formula  symmetry  system  theory  work function Φ [eV]
AgAl3 intermetallic  C2/m  (001)-oriented surface, 9.6 Å slab  PBEsol  4.14